DFT results

ordered GeTe0.5Se0.5 [R3m] by CHGNet 0.3.0 (machine-learned potential) => cell volume per atom 25.7 Å³/atom